Calculated properties

| Compound | System | Method | Remark | Result |
|---|---|---|---|---|
| clean Si(001)-2x1, Ge top layer | reaction SiH4(g) → SiH3* + H* (dissociative adsorption) at the two atoms of one dimer (bare Ge and bare Ge), in-plane supercell area 2.36 nm² | HSE06-D3(BJ)//r²SCAN+rVV10 | r2SCAN+rVV10 missed its lab check on barriers | transition-state energy relative to the adsorbed state 0.62 eV; ΔE‡ measured from the infinitely separated reactants 0.19 eV; backward reaction barrier 1.86 eV; overall energy barrier (largest rise from any state to a later one) 0.62 eV |
| a-Si3N4 with an areal density of 4.3 per nm² for NH2 and 4.3 per nm² for NH | reaction NH2* + iPrOH → OiPr* + NH3 (iPrOH = isopropanol), in-plane cell area 1.16 nm² | optB88-vdW//r²SCAN+rVV10 | r2SCAN+rVV10 missed its lab check on barriers; its edge-sharing tetrahedra may be unusually reactive; one patch of a glass that a learned potential made; the slab has a lower form | ΔE‡ (from the adsorbed state) 1.54 eV; transition-state level, with the zero of energy at the separated reactants 0.59 eV |
| otherwise H-covered Si(001)-2×1 | reaction Si3H8(g) → SiH(SiH3)2* + H* (dissociative adsorption) at neighbouring atoms of two dimers in one row (bare Si and bare Si), 2.36 nm² cell | rev-vdW-DF2//r²SCAN+rVV10 | r2SCAN+rVV10 missed its lab check on barriers; the saddle may be that of another motion | transition-state energy relative to the adsorbed state 0.05 eV; ΔE‡ measured from the infinitely separated reactants -0.64 eV; backward reaction barrier 2.13 eV; overall energy barrier (largest rise from any state to a later one) 0.05 eV |
| a-SiO2 with an OH site density of 4.1 sites/nm² | reaction O-H* + MoOF4 → O-MoOF3* + HF, in-plane cell area 1.45 nm² | rev-vdW-DF2//r²SCAN+rVV10 | r2SCAN+rVV10 missed its lab check on barriers; one patch of a glass that a learned potential made; the slab has a lower form | ΔE‡ (from the adsorbed state) 0.42 eV; transition-state level, with the zero of energy at the separated reactants -0.44 eV |
| a-Al2O3 with F at an areal density of 7.2 × 10¹⁴ cm⁻² | etch step *AlF2 + HCl(g) → *AlF2-Cl + H (on 1 O) (HCl splitting its H-Cl bond), Al centre initially coordinated by F at 1.65 and 1.72 Å and by O at 1.79 and 1.82 Å, 1.11 nm² supercell | HSE06-D3(BJ)//r²SCAN+rVV10 | not checked against measurements; one patch of a glass that a learned potential made; one site of one small amorphous model; the surface is metastable, as it has a lower form | intrinsic activation barrier (referenced to the adsorbed reactants) 0.88 eV; transition-state energy minus the sum of the isolated reactant energies 0.21 eV; ΔE‡_rev 0.44 eV |